DFT results

formula; system; functional; remark; reaction enthalpy at 298 K [kJ/mol]
insertion reaction TiF₄ + SiCl₂ → Ti(SiCl₂F)F₃ in the gas phase; -; PW6B95-D3(BJ)//ωB97X-D3(BJ); the same calculation in ωB97M-V missed its lab check on transition metals' reaction enthalpies; -82.0
gas-phase silylation Rh(cod)Cp + SiH4 → Rh(SiH3)(cod) + CpH; cod: 1,5-cyclooctadiene; r2SCAN-D4//ωB97X-D3(BJ); not checked against measurements; 170.1